## tetragonal SrGa3Si (strontium gallium silicide) in I4mm, #107
PBEsol results
bulk resistivity × MFP, c direction: 52.93 10⁻¹⁶ Ω m²
ν_VRH: 0.273
polycrystalline P-wave velocity: 4.463 km s⁻¹
polycrystalline shear wave velocity: 2.494 km s⁻¹
ΘD (elastic): 303.0 K

## tetragonal ordered Ta1.5Nb0.5W in P4/mmm, #123
r2SCAN results
bulk resistivity × MFP, c direction: 11.71 10⁻¹⁶ Ω m²

## tetragonal intermetallic WPtAu in I4mm, #107, keeping the WPtNi lattice
PBEsol results
bulk resistivity × MFP, c direction: 11.62 10⁻¹⁶ Ω m²

## Zr3AuZn2 in P4/mmm
r2SCAN results
bulk resistivity × MFP, c direction: 23.61 10⁻¹⁶ Ω m²